DFT results

| compound | symmetry | case | functional | remark | result | measured |
|---|---|---|---|---|---|---|
| body-centered cubic Nb | - | - | WC | - | average DOS within approximately ±0.2 eV of the Fermi level 1.530 states/eV per atom; ⟨v_F⟩ 5.561 10⁵ m/s | - |
| Fe5Ti3 | Im-3m, cubic | - | PBE | - | average DOS within approximately ±0.2 eV of the Fermi level 0.632 states/eV per atom; electron spin polarization in an energy window around E_F 43.50 %; maximum local spin moment 2.436 μ_B | - |
| AuTe2Cl | Cmcm, orthorhombic | P = 2 GPa | WC | doubtful | average DOS within approximately ±0.2 eV of the Fermi level 0.093 states/eV per atom | - |
| Ga4P | P-43m, cubic | - | LDA | - | average DOS within approximately ±0.2 eV of the Fermi level 0.351 states/eV per atom | - |
| Ge2Ga2Se5 | P-3m1, trigonal | P = 4 GPa | rev-vdW-DF2 | - | average DOS within approximately ±0.2 eV of the Fermi level 0.186 states/eV per atom | - |
| HfSnSe2Te2 | - | sheet, +4% uniaxial strain in its plane, at right angles to a shortest lattice vector | LDA | - | average DOS within approximately ±0.2 eV of the Fermi level 0.209 states/eV per atom | - |
| TaAg3 | Pm-3m | on the lattice of TaRu3 | PBEsol | - | average DOS within approximately ±0.2 eV of the Fermi level 1.557 states/eV per atom; ⟨v_F⟩ 2.233 10⁵ m/s | - |
| TiHf3CN3 | P4mm, tetragonal | under biaxial strain of +1% in the (110) plane | rev-vdW-DF2 | - | average DOS within approximately ±0.2 eV of the Fermi level 0.314 states/eV per atom | - |
| hexagonal FeGe | P6/mmm | - | PBE | - | average DOS within approximately ±0.2 eV of the Fermi level 0.789 states/eV per atom; electron spin polarization in an energy window around E_F -49.34 %; maximum local spin moment 1.406 μ_B | ordered moment = 1.67 μB (hexagonal, for Fe, 4.2 K) |
| Ni3Pd | P4/mmm, tetragonal | uniaxially strained by -2.4% along [110] | PBE | - | average DOS within approximately ±0.2 eV of the Fermi level 1.713 states/eV per atom; electron spin polarization in an energy window around E_F -78.15 %; maximum local spin moment 0.747 μ_B; strain energy 3.188 meV/atom; longitudinal stress in uniaxial tension (+) or compression (−) -3.417 GPa | - |
| PtFe | Pm-3m, cubic | - | PBEsol | not the ground state | average DOS within approximately ±0.2 eV of the Fermi level 1.397 states/eV per atom; ⟨v_F⟩ 3.155 10⁵ m/s; electron spin polarization in an energy window around E_F -80.64 %; maximum local spin moment 2.938 μ_B | PtFe (chemically ordered): ordered moment = 2.8 μB (for Fe, neutron diffraction) |
| W4FeNiB4 | C2/m | - | r2SCAN | - | average DOS within approximately ±0.2 eV of the Fermi level 0.361 states/eV per atom | - |
| B2 AlNi | - | with the lattice vectors of NiGa | PBE | - | average DOS within approximately ±0.2 eV of the Fermi level 0.439 states/eV per atom; ⟨v_F⟩ 6.787 10⁵ m/s; maximum local spin moment 0.000 μ_B | - |
| BaAl4 | I4/mmm | +1.5% uniaxial strain along [001], other dimensions held | r2SCAN | - | average DOS within approximately ±0.2 eV of the Fermi level 0.247 states/eV per atom; strain energy 1.792 meV/atom; longitudinal stress in uniaxial tension (+) or compression (−) 1.674 GPa | - |
| monoclinic TiO | - | under biaxial strain of -2% in the (001) plane | PBEsol+U | doubtful: the average over energy may be far from the value at the Fermi level itself, and can even change the other way | average DOS within approximately ±0.2 eV of the Fermi level 0.274 states/eV per atom | - |
| ordered Sr0.5Ca0.5RuO3 | Imm2, orthorhombic | ε = +2% along [100], all other strain components zero | PBEsol | - | average DOS within approximately ±0.2 eV of the Fermi level 0.541 states/eV per atom; electron spin polarization in an energy window around E_F -25.85 %; maximum local spin moment 1.252 μ_B; strain energy 3.482 meV/atom; longitudinal stress in uniaxial tension (+) or compression (−) 5.245 GPa | - |
| ordered Sn0.375Si0.625 | Cm, monoclinic | - | rev-vdW-DF2 | - | average DOS within approximately ±0.2 eV of the Fermi level 0.141 states/eV per atom | - |
| Co2MoTa | Cmmm, orthorhombic | sheared by +2.4% between the [001] and [100] axes | revTPSS | doubtful: the k-mesh, or the interpolation on it, may be too coarse | average DOS within approximately ±0.2 eV of the Fermi level 0.906 states/eV per atom; ⟨v_F⟩ 4.052 10⁵ m/s | - |
| SnTaS3Se | P3m1, trigonal | - | rSCAN | - | average DOS within approximately ±0.2 eV of the Fermi level 0.335 states/eV per atom | - |
| fcc Ag | - | - | r2SCAN | - | average DOS within approximately ±0.2 eV of the Fermi level 0.258 states/eV per atom; ⟨v_F⟩ 14.68 10⁵ m/s; polycrystalline shear modulus in the Voigt-Reuss-Hill approximation 30.89 GPa; isotropic Young's modulus in the Voigt–Reuss–Hill (VRH) scheme 84.37 GPa; elastic tensor component C11 126.5 GPa; elastic tensor component C12 93.54 GPa | shear modulus = 28 GPa (single crystal), Young's modulus = 75.8 GPa (fcc, average), C11 = 120 GPa (fcc, single crystal, 298 K), C12 = 91.5 GPa (single crystal, 293 K, ultrasonic) |
| VN | P63/mmc | - | AM05 | - | average DOS within approximately ±0.2 eV of the Fermi level 0.350 states/eV per atom | - |
| NiVSi | F-43m, cubic | - | PBEsol | - | average DOS within approximately ±0.2 eV of the Fermi level 1.328 states/eV per atom; ⟨v_F⟩ 1.433 10⁵ m/s; electron spin polarization in an energy window around E_F 78.36 %; maximum local spin moment 0.678 μ_B | - |
| Fe3Mn | P-6m2, hexagonal | - | PBEsol | - | average DOS within approximately ±0.2 eV of the Fermi level 1.132 states/eV per atom | - |
| ReTaS4 | P-6m2, hexagonal | P = 6 GPa | LDA | - | average DOS within approximately ±0.2 eV of the Fermi level 0.699 states/eV per atom | - |